First-principles data

DFT (r2SCAN) run on SrGaTaO5 (C2/c), at 300 K finished: median free path (heat carriers) = 19 nm, median speed (heat carriers) = 2.8 km/s, median lifetime (heat carriers) = 5.8 ps